DFT results

With r²SCAN, we obtain for NaIO3 (Pnma, #62) a mean phonon frequency (Na) of 192 cm-1, a mean phonon frequency (I) of 187 cm-1 and a mean phonon frequency (O) of 405 cm-1.
Calculations on Na5GdMo4O16 (I41/a) with r²SCAN yield a mean phonon frequency (Na) of 182 cm-1, a mean phonon frequency (Gd) of 131 cm-1, a mean phonon frequency (Mo) of 289 cm-1 and a mean phonon frequency (O) of 435 cm-1.
Calculations on CaAl2Si2-type BaCd2As2 (P-3m1) with r²SCAN+rVV10 yield a mean phonon frequency (Ba) of 89 cm-1, a mean phonon frequency (Cd) of 94 cm-1 and a mean phonon frequency (As) of 145 cm-1.
With r²SCAN, we obtain for CrSbS (P213, #198) a mean phonon frequency (Cr) of 215 cm-1, a mean phonon frequency (Sb) of 129 cm-1 and a mean phonon frequency (S) of 253 cm-1.
With r²SCAN+rVV10, we obtain for Pr4Bi3 (I-43d, #220) a mean phonon frequency (Pr) of 90 cm-1 and a mean phonon frequency (Bi) of 79 cm-1.
With r²SCAN, we obtain for BaMnP2S8 (P-3, #147) a mean phonon frequency (Ba) of 66 cm-1, a mean phonon frequency (Mn) of 210 cm-1, a mean phonon frequency (P) of 378 cm-1 and a mean phonon frequency (S) of 232 cm-1.
With r²SCAN, we obtain for ZnPdGaO4 (C2/m, #12) a mean phonon frequency (Zn) of 177 cm-1, a mean phonon frequency (Pd) of 233 cm-1, a mean phonon frequency (Ga) of 221 cm-1 and a mean phonon frequency (O) of 442 cm-1.
Calculations on MgSe2O5 (Pbcn, #60) with r²SCAN yield a mean phonon frequency (Mg) of 300 cm-1, a mean phonon frequency (Se) of 253 cm-1 and a mean phonon frequency (O) of 431 cm-1.
With r²SCAN, we obtain for BaSrSn (Pnma, #62) a mean phonon frequency (Ba) of 76 cm-1, a mean phonon frequency (Sr) of 79 cm-1 and a mean phonon frequency (Sn) of 84 cm-1.
Calculations on Na2Mg2RuH8 (Pbam, #55) with r²SCAN yield a mean phonon frequency (Na) of 155 cm-1, a mean phonon frequency (Mg) of 244 cm-1, a mean phonon frequency (Ru) of 188 cm-1 and a mean phonon frequency (H) of 1019 cm-1.
Calculations on Fe7Ir (Im-3m, #229) with r²SCAN yield a mean phonon frequency (Fe) of 219 cm-1 and a mean phonon frequency (Ir) of 147 cm-1.
With r²SCAN+rVV10, we obtain for AuSb2H4F16 (P-1, #2) a mean phonon frequency (Au) of 96 cm-1, a mean phonon frequency (Sb) of 240 cm-1, a mean phonon frequency (H) of 1481 cm-1 and a mean phonon frequency (F) of 310 cm-1.
With r²SCAN, we obtain for gamma′-TaCo3 a mean phonon frequency (Ta) of 130 cm-1 and a mean phonon frequency (Co) of 213 cm-1.
Calculations on stannite Ag2ZnSnS4 with r²SCAN yield a mean phonon frequency (Ag) of 67 cm-1, a mean phonon frequency (Zn) of 139 cm-1, a mean phonon frequency (Sn) of 142 cm-1 and a mean phonon frequency (S) of 250 cm-1.
With r²SCAN, we obtain for K2SmMoO4(PO4) (Ibca, #73) a mean phonon frequency (K) of 111 cm-1, a mean phonon frequency (Sm) of 148 cm-1, a mean phonon frequency (Mo) of 286 cm-1, a mean phonon frequency (P) of 646 cm-1 and a mean phonon frequency (O) of 458 cm-1.
Calculations on MnGaIrO6 (C2/c, #15) with r²SCAN+U yield a mean phonon frequency (Mn) of 245 cm-1, a mean phonon frequency (Ga) of 221 cm-1, a mean phonon frequency (Ir) of 204 cm-1 and a mean phonon frequency (O) of 467 cm-1.
With r²SCAN, we obtain for MgCr5S8 (I-4m2, #119) a mean phonon frequency of 250 cm-1, a Debye temperature of the mean phonon frequency of 480 K, a widest phonon gap of 0 cm-1, a zero point energy of 46.5 meV/atom and an isochoric specific heat at 298 K of 0.566 J/(g K).
Calculations on Sm2O2(CN2) (P-3m1, #164) with r²SCAN yield a mean phonon frequency (Sm) of 147 cm-1, a mean phonon frequency (C) of 850 cm-1, a mean phonon frequency (O) of 428 cm-1 and a mean phonon frequency (N) of 549 cm-1.
Calculations on SrP8N14 (Cmcm, #63) with r²SCAN yield a mean phonon frequency (Sr) of 113 cm-1, a mean phonon frequency (P) of 589 cm-1 and a mean phonon frequency (N) of 674 cm-1.
With r²SCAN, we obtain for YNi2B2C (I4/mmm, #139) a mean phonon frequency (Y) of 160 cm-1, a mean phonon frequency (Ni) of 219 cm-1, a mean phonon frequency (B) of 539 cm-1 and a mean phonon frequency (C) of 621 cm-1.
With r²SCAN, we obtain for Sr2PdScO6 (P21/c, #14) a mean phonon frequency of 307 cm-1, a Debye temperature of the mean phonon frequency of 589 K, a widest phonon gap of 142 cm-1, a zero point energy of 57.1 meV/atom and an isochoric specific heat at 298 K of 0.480 J/(g K).
With r²SCAN+rVV10, we obtain for BaCaAuBi (F-43m, #216) a mean phonon frequency (Ba) of 88 cm-1, a mean phonon frequency (Ca) of 120 cm-1, a mean phonon frequency (Au) of 31 cm-1 and a mean phonon frequency (Bi) of 69 cm-1.
With r²SCAN, we obtain for PrCr2Si2C (P4/mmm) a mean phonon frequency (Pr) of 129 cm-1, a mean phonon frequency (Cr) of 243 cm-1, a mean phonon frequency (Si) of 287 cm-1 and a mean phonon frequency (C) of 516 cm-1.
With r²SCAN+rVV10, we obtain for Th3P4-type Th3As4 a mean phonon frequency (Th) of 97 cm-1 and a mean phonon frequency (As) of 157 cm-1.
Calculations on CuMoTeO6 (P21212, #18) with r²SCAN+rVV10 yield a mean phonon frequency (Cu) of 198 cm-1, a mean phonon frequency (Mo) of 279 cm-1, a mean phonon frequency (Te) of 177 cm-1 and a mean phonon frequency (O) of 433 cm-1.
Calculations on AuF (P21/m, #11) with r²SCAN+rVV10 yield a mean phonon frequency of 205 cm-1, a Debye temperature of the mean phonon frequency of 394 K, a widest phonon gap of 27 cm-1, a zero point energy of 38.2 meV/atom and an isochoric specific heat at 298 K of 0.208 J/(g K).
With r²SCAN, we obtain for Rb3PO4 (Pnma, #62) a mean phonon frequency (Rb) of 88 cm-1, a mean phonon frequency (P) of 620 cm-1 and a mean phonon frequency (O) of 444 cm-1.
With r²SCAN, we obtain for Ca2Ti2SnO8 (C2/m, #12) a mean phonon frequency (Ca) of 225 cm-1, a mean phonon frequency (Ti) of 303 cm-1, a mean phonon frequency (Sn) of 208 cm-1 and a mean phonon frequency (O) of 437 cm-1.
Calculations on CsAuS3 (C2/c, #15) with r²SCAN+rVV10 yield a mean phonon frequency (Cs) of 53 cm-1, a mean phonon frequency (Au) of 78 cm-1 and a mean phonon frequency (S) of 238 cm-1.
Calculations on Ag6GeO4(SO4) (I41/amd, #141) with r²SCAN yield a mean phonon frequency (Ag) of 99 cm-1, a mean phonon frequency (Ge) of 278 cm-1, a mean phonon frequency (S) of 648 cm-1 and a mean phonon frequency (O) of 458 cm-1.
Calculations on Ba2Bi2O7 (Imma, #74) with r²SCAN yield a mean phonon frequency (Ba) of 99 cm-1, a mean phonon frequency (Bi) of 151 cm-1 and a mean phonon frequency (O) of 360 cm-1.
Calculations on Cs3(B12H12)Cl (R-3m, #166) with r²SCAN yield a mean phonon frequency (Cs) of 51 cm-1, a mean phonon frequency (B) of 721 cm-1, a mean phonon frequency (H) of 1380 cm-1 and a mean phonon frequency (Cl) of 94 cm-1.